Calculated properties

## K3ZrTa2O9 (space group P-3m1), neutral O interstitial, 45-atom cell
SOGGA11 results
average DOS within approximately ±0.4 eV of the Fermi level: 0.488 states/eV per atom

## rhombohedral Bi1 C1 Sc3 (space group R3̄m, No. 166)
r2SCAN+SOC results
average DOS within approximately ±0.4 eV of the Fermi level: 0.650 states/eV per atom

## Sn3Ge3Si2 (space group Pm), Tl substituting for Sn (next to 2 Ge, 1 Si and 1 Sn), 1 in 12
BLYP results
average DOS within approximately ±0.4 eV of the Fermi level: 0.147 states/eV per atom

## rhombohedral As1 Bi1 La2 (space group R3̄m, No. 166), Sn substituting for Bi, substituted fraction x = 1/7
r2SCAN+SOC results
average DOS within approximately ±0.4 eV of the Fermi level: 0.307 states/eV per atom

## Ti2Pt3Ni3 (space group Pmmm), neutral Pt-on-Ti antisite, 32-atom cell
r2SCAN+rVV10 results
average DOS within approximately ±0.4 eV of the Fermi level: 0.613 states/eV per atom

## TaWSi4 (space group C2/m), neutral B interstitial, 36-atom cell
DFT (r2SCAN) results
average DOS within approximately ±0.4 eV of the Fermi level: 0.194 states/eV per atom

## tetragonal Al6 Fe1 Mn1 Sc8 (space group I4/mmm, No. 139)
mBEEF results
average DOS within approximately ±0.4 eV of the Fermi level: 0.531 states/eV per atom
spin polarisation in the vicinity of the Fermi level: -18.17 %
largest local spin magnetic moment μ_spin: 3.848 μ_B

## tetragonal Ga1 Pd9 Sn2 (space group I4mm, No. 107)
N12 results
average DOS within approximately ±0.4 eV of the Fermi level: 0.398 states/eV per atom

## W2ReMo2S6Se4 (space group Cm)
DFT (LDA) results
average DOS within approximately ±0.4 eV of the Fermi level: 0.363 states/eV per atom

## tetragonal nickel aluminate (space group I4₁/amd, No. 141)
DFT (LDA) results
average DOS within approximately ±0.4 eV of the Fermi level: 0.456 states/eV per atom
spin polarisation in the vicinity of the Fermi level: -99.69 %
largest local spin magnetic moment μ_spin: 1.585 μ_B

## anti-CdI2-type dititanium oxide, Pb substituting for Ti, substituted fraction x = 1/18
TM results
average DOS within approximately ±0.4 eV of the Fermi level: 0.438 states/eV per atom

## Ca2Zn3 (space group Immm)
optB88-vdW results
average DOS within approximately ±0.4 eV of the Fermi level: 0.599 states/eV per atom